Calculated properties

A surface Si atom (bonded to 2 O and C, and to F of the adsorbate; 0.4 Å below the adsorbate-free surface's top heavy atom) beside reacted XeF2 (split into Xe (with no bond to the surface), CH3F (with CH3 from the slab, with no bond to the surface) and F (on Si)) on amorphous SiO2 surface with Si-CH3 species at an areal density of 4.1 nm⁻² (coverage = 0.69/nm2) was studied in r²SCAN+rVV10 (remark: one small patch, and a learned potential made the glass; other products may be lower), where its silicon–oxygen bond length equals 1.63 Å, its silicon–carbon bond length equals 1.83 Å and its bond length between surface Si and adsorbate F equals 1.59 Å.